First-principles data

Task: estimate the r2SCAN+SOC result for La4Y2Ge3Se3 [C2/m, no. 12].
Answer: density of states within about 0.4 eV of the Fermi energy 0.313 states/eV per atom

Q: What does DFT (PBEsol) give for TiSiGe [P2/c, no. 13] (-3% (010) biaxial strain)?
A: The density of states within about 0.4 eV of the Fermi energy is 0.371 states/eV per atom, the energy relative to the unstrained structure is 28.56 meV per atom and the mean in-plane stress σ∥ (positive = tensile) is -11.06 GPa.

Task: estimate the DFT-LDA result for MgZrIrCo [F-43m, no. 216].
Answer: density of states within about 0.4 eV of the Fermi energy 0.505 states/eV per atom

Q: What does r2SCAN meta-GGA give for HfZr3P4 [P-6m2]?
A: The density of states within about 0.4 eV of the Fermi energy is 0.298 states/eV per atom and the total-energy difference E − E(ordered P3m1) is 0.020 meV per atom.